{"formula": "Zn2MoO4(SeO3)", "sg": "P21", "case": "on the r2SCAN structure", "xc": "B3LYP", "remark": "it relaxed far from the starting structure", "calculated lowest direct bandgap [eV]": 5.63}